First-principles data

| Compound | Space group | System | Functional | Computed E_gap [eV] |
|---|---|---|---|---|
| orthorhombic AlB5N6 | #38 | at 4 GPa | LDA | 2.91 |
| orthorhombic NaLiSi2 | #44 | at 3 GPa | HSEsol | 0.00 |